Computed values

| formula | space group | case | theory | remark | calculated widest band gap in the vicinity of the Fermi level [eV] |
|---|---|---|---|---|---|
| Al6GaBP8 | P-42m | neutral P monovacancy (V_{P}) (next to 3 Al and 1 Ga), 32-atom supercell | DFT (PBE) | doubtful | 0.485 |